Calculated properties

## amorphous InGaZnO4 (cooled at 270 K/ps), O atom (bonded to 1 Ga and 3 Zn at 1.90 to 2.06 Å), defect-free, quenched sample 3
HSE06 on r2SCAN geometries results
remark: such values missed their lab check; a learned potential made the glass
C_Q (e²qQ/h) of ¹⁷O: 2.37 MHz